compound, theory, result
CH3CH(CH)NCHCH on the Ni/Si-terminated NiSi(010) surface (b < a < c setting), rev-vdW-DF2, "d(C_ads–Si_surf), shortest 1.84 Å; d(C_ads–Ni_surf), shortest 2.09 Å; d(N_ads–Si_surf), shortest 1.81 Å; maximum C-C bond length within the adsorbate 1.53 Å; longest C–N bond in the adsorbed species 1.48 Å"
C2H5 on Si-terminated NiSi2(111), rev-vdW-DF2, "d(C_ads–Si_surf), shortest 1.91 Å; C–H bond length in the adsorbate 1.10 Å; r(C–C) within the adsorbate 1.53 Å"